Calculated properties

K₂BaAcF₈ (space group I4̄m2) | r2SCAN | barium electric field gradient (Vzz): -4.47 ×10²¹ V/m² | ηQ(Ba): 0.00 | Ba quadrupolar coupling magnitude: 25.5 MHz | highest zero-field quadrupole resonance frequency of the Ba nuclei: 12.8 MHz | actinium electric field gradient (Vzz): -3.55 ×10²¹ V/m² | ηQ(Ac): 0.00